According to LAK on r2SCAN geometries, an O atom (bonded to 2 In and 2 Zn; 2.87 Å from the defect) at an O vacancy (charge +2; the missing O was bonded to 2 In and 2 Zn; nearest metals In at 2.1 Å, Zn at 2.2 Å, In at 2.6 Å, Zn at 2.8 Å and In at 3.4 Å) in In-Ga-Zn oxide (amorphous, 5:1:3 metal atomic ratio) (remark: such values missed their lab check; a learned potential made the glass; the sign means little, as η is near 1) has a nuclear quadrupole coupling constant C_Q of ¹⁷O of 2.22 MHz.

According to G0W0@ωB97X-D3(BJ)//ωB97X-D3(BJ), gaseous IrO3 (name: iridium trioxide) (remark: not checked against measurements) has a binding energy of occupied level 13, counted from the highest, with levels of like energy grouped of 17.5 eV, a binding energy of occupied level 14, counted from the highest, with levels of like energy grouped of 30.0 eV, a binding energy of occupied level 15, counted from the highest, with levels of like energy grouped of 31.1 eV and a binding energy of occupied level 16, counted from the highest, with levels of like energy grouped of 31.5 eV.

At the rev-vdW-DF2 level, the band of the Ga-O stretch of O bonded to Ga and Mo (mixed with the symmetric Mo-O stretch of O bonded to Ga and Mo; the lower in wavenumber of 2 such; one mode per cell) at the reacting site after the step O-H* + O-MoO2Cl* → (O)2MoO2* + HCl (earlier: MoO2Cl2 binds at O-H and loses Cl as HCl) on amorphous InGaZnO$_4$ with 6.9 OH/nm² (1.2 nm² supercell) (remark: such values missed their lab check in r2SCAN+rVV10; one small patch, and a learned potential made the glass; the product may have lower forms) shows a band position (harmonic approximation) of 469 1/cm.

At the binary-encounter-Bethe (BEB) theory on G0W0 levels//ωB97X-D3(BJ) level, gaseous GeMe2 (name: dimethylgermanium) (remark: this method missed its lab check; a structure keeps a stray imaginary mode) shows a peak electron-impact TICS of 10.8 Å².

At the HSE06-D3(BJ)//r2SCAN+rVV10 level, the etch step (*N)2(*NH)SiCl + HCl(g) + H2O(g) → (*N)(*NH)SiCl2 + *NH + H2O(g) (HCl breaking the Si-N back bond (to *N), with H2O as the proton's relay) on β-Si$_3$N$_4$(0001) (NH$_2$: 6.0 nm⁻², NH: 6.0 nm⁻²) (1.50 nm² supercell) (remark: not checked against measurements; a proton is already shared or passed in the adsorbed state) shows a ΔE$_{ads}$ of the co-adsorbed reactant pair (negative if favorable) of -1.80 eV.

At the harmonic transition-state theory on optB88-vdW//rev-vdW-DF2 level, ring cleavage of surface-bound cyclo[C(O)CHCHCHCHCH] to give the open-chain species CHCHCHCHCHCO* on Rh(100) (remark: the same calculation in rev-vdW-DF2 missed its lab check on barriers) shows a log10 of the rate constant of the forward reaction in s⁻¹ at 200 °C of 2.5, a log10 of the rate constant of the forward reaction in s⁻¹ at 300 °C of 4.4, a log10 of the rate constant of the forward reaction in s⁻¹ at 400 °C of 5.7 and a log10 k$_b$(300 °C) in s⁻¹, backward reaction of 7.1.

According to PBEsol, rutile TiO2 with 2 Ga for Ti and 1 O vacancy in 8 formula units (lowest arrangement found, (101) film clamped to the lattice of IrO2, space group P1) (remark: not checked against measurements; for one orientation of the dopants; the film keeps a shear from its dopants' order) has a film in-plane strain set through the basal cell parameter (positive in tension) of -2.65 % and an in-plane epitaxial strain applied through c (positive for tension) of 6.28 %.

According to HSE06 on r2SCAN geometries, an O atom (neighbours Ga at 1.86 Å (which has 4 O), Ga at 1.88 Å (3 O), Ga at 2.00 Å (5 O); 3.51 Å from the defect) at an O vacancy holding one H (charge 0; as H on metal; the missing O was bonded to 2 In and 2 Ga; nearest metals Ga at 1.8 Å, In at 2.0 Å, In at 2.3 Å, Ga at 2.5 Å and Ga at 3.7 Å) in amorphous In-Ga-O with In:Ga = 1:2 (remark: not checked against measurements; a learned potential made the glass; it may ionize in a larger cell; this form is never the stable one in HSE06) has a ¹⁷O isotropic hfcc of -46.2 MHz, a smallest-magnitude principal value of the ¹⁷O hyperfine tensor of -35.5 MHz, an intermediate-magnitude principal value of the ¹⁷O hyperfine tensor of -35.6 MHz and a largest-magnitude principal component of the oxygen-17 hyperfine interaction of -67.4 MHz.

At the r2SCAN level, a $\mathrm{Sb_{Ge}}$-$\mathrm{As_{Ge}}$ pair in rutile germanium oxide (global-minimum configuration found for each charge state) (remark: not checked against measurements) shows a lowest eigenvalue of the elastic dipole tensor in charge state 0 (positive for lattice expansion) of 22.6 eV, a P$_2$ (q = 0), elastic dipole tensor eigenvalue with P$_1$ ≤ P$_2$ ≤ P$_3$ (positive for expansion) of 26.8 eV and a maximum eigenvalue of the elastic dipole tensor P$_{ij}$ for q = 0 (positive = expansive) of 35.6 eV.

At the r2SCAN-D4//ωB97X-D3(BJ) level, the gas-phase protolysis MoF5 + CH3OH → Mo(CH3O)F4 + HF (remark: the same calculation in ωB97M-V missed its lab check on activation energies; the saddle lies below the separated products) shows an enthalpy barrier at 298 K with respect to the free reactants on the doublet potential energy surface of -36.4 kJ/mol.

At the PBEsol on r2SCAN geometries level, B on W's site in amorphous W50Si20N30 (mean over sites) (remark: not checked against measurements; a learned potential made the glass; some hops don't start from their lowest state; the glass settled further at some sites; sites were chosen for an easy hop of the host's atom) shows a migration energy for exchange with a neighbouring W vacancy of 1.60 eV.

At the HSE06-D3(BJ)//r2SCAN+rVV10 level, the reaction O-H* + O-AlH2(NEtMe2)* → (O)2AlH(NEtMe2)* + H2 (later ligand exchange; following O-H* + AlH3(NEtMe2) → O-AlH2(NEtMe2)* + H2; the grafted Al is bonded to one O and one OH of the surface) on hydroxylated α-phase Al$_2$O$_3$(0001) at 15.3 bridging OH per nm² (1.37 nm² surface cell) (remark: the product probably has a lower form) shows a calculated gap between the highest occupied and lowest unoccupied levels of the reacted thin slab (surface states included, any gaseous product removed) of 5.45 eV, a highest occupied level of the slab relative to the vacuum level after the reaction and removal of any gaseous product of -6.05 eV and a lowest unoccupied orbital energy of the slab on the vacuum scale after the step, once any gaseous product has left of -0.60 eV.